{"compound": "PdCoSi", "space_group": "#38", "method": "PBEsol", "net moment [μB per atom]": 0.19}